compound  symmetry  case  functional  remark  isotropic hyperfine parameter a for ²⁷Al [MHz]  ²⁷Al dipolar hyperfine coupling b (A∥ = a_iso + 2b) [MHz]
wurtzite AlN  P63mc  Ge on Al's site next to Sc on Al's site, charge 0, spin 1/2, about C1 symmetry, nucleus: Al with 4 N at 1.87 to 1.90 Å, 3.17 Å from the atom with the most spin  hybrid DFT (HSE06)  this charge is never the stable one; the isotropic part lacks core polarization  17.9  1.45
α-Al2O3  R-3c  Nb on Al's site, charge +1, spin 1/2, about C1 symmetry, nucleus: Al with 6 O at 1.85 to 1.98 Å, 3.59 Å from the atom with the most spin  DD-PBE0 on HSE06 geometries  the isotropic part lacks core polarization  11.5  0.99